r²SCAN+rVV10 predicts that Tl2BaPuCl8 (P2/m) has a magnetization of 0.13 T.
r²SCAN+U gives Np2O2Br5 (C2/m) a minimum Np–O interatomic distance of 2.04 Å and a minimum Np–Br interatomic distance of 2.91 Å.
r²SCAN predicts that Nb4Ge2C (Pbam, No. 55) has an average volume per atom of 16 Å3/atom.
r²SCAN gives NiIr2Ga3 (P4/mmm, No. 123) a N(EF) with SOC of 0.33 per eV per atom.
r²SCAN predicts that Ba6AuIn2 (P2_1/c, No. 14) has an average volume per atom of 49 Å3/atom.
r²SCAN gives stannite-type Ag2FeSnS4 an in-plane electron effective mass m*ab of 0.95 m_e and an electron effective mass along c of 1.3 m_e.
r²SCAN predicts that Hf2RhGe2 (P4/mbm, No. 127) has an enthalpy of formation of -0.8 eV atom⁻¹.
GW (G₀W₀@r²SCAN) gives Sr4Sn4O11 (Pm, No. 6) a theoretical band-gap energy of 1.0 eV.
r²SCAN+rVV10 predicts that YAgP2S6 (P-31c, No. 163) has an electric field gradient (EFG) Vzz at sulfur nuclei of 17.5 ×10²¹ V/m², a S-site field-gradient asymmetry parameter of 0.15, a S quadrupolar coupling magnitude of 29.3 MHz and a highest S NQR frequency of 14.7 MHz.
r²SCAN gives EuSnTeO6 (P312, No. 149) an O 2p orbital occupancy per atom of 4.8 and a DOS-weighted average of E − EF over occupied O 2p states of -5.68 eV.
r²SCAN predicts that Cr2Ni5Ir2 (P-1) has a density of states at the Fermi level of 0.99 per eV per atom.
r²SCAN+rVV10 gives CsTlPuTe3 (P21/m) a Cs 5p orbital occupancy per atom of 6.0, a DOS-weighted average of E − EF over occupied Cs 5p states of -8.82 eV, a Tl 6s orbital occupancy per atom of 1.6, a DOS-weighted average of E − EF over occupied Tl 6s states of -5.36 eV, a Tl 6p orbital occupancy per atom of 1.5 and a Pu 6d orbital occupancy per atom of 2.3.